Calculated properties

Compound & Space group & System & Theory & Remark & Result \\
\hline
diamond (carbon) & - & nearest-neighbor $\mathrm{B_{C}}$–$\mathrm{H_{i}}$ pair, 0 charge state, slightly distorted from Cs to C1 symmetry & PBEsol at r2SCAN's lattice & - & H–C bond length at the defect 1.204 Å; B–H bond length at the defect 1.199 Å \\
ordered Hf$_{0.5}$Zr$_{0.5}$O$_2$ & Pc & nearest-neighbor $\mathrm{C_{O}}$–$\mathrm{H_{i}}$ pair, orthorhombic (polar), (001) planes occupied alternately by Hf and Zr, defect charge +1, O site with CN = 3, C1 local symmetry & PBEsol at r2SCAN's lattice & the structure may be metastable in r2SCAN & H–C bond length at the defect 1.108 Å \\
tungstenite (tungsten disulphide) & P6$_3$/mmc & nearest-neighbor $\mathrm{C_{S}}$–$\mathrm{H_{i}}$ pair, 2H polytype, lattice parameters from experiment, C3v defect in the -1 charge state & HSE06 & - & H–C bond length at the defect 1.087 Å \\
4H-silicon carbide & - & nearest-neighbor $\mathrm{Ti_{Si}}$–$\mathrm{H_{i}}$ pair, 4H, q = +1, Cs symmetry & RPBE at r2SCAN's lattice & - & H–C bond length at the defect 1.094 Å \\
bixbyite indium(III) oxide & - & nearest-neighbor $\mathrm{C_{O}}$–$\mathrm{H_{i}}$ pair, C1-symmetric defect with net charge -1 & RPBE at r2SCAN's lattice & - & H–C bond length at the defect 1.099 Å \\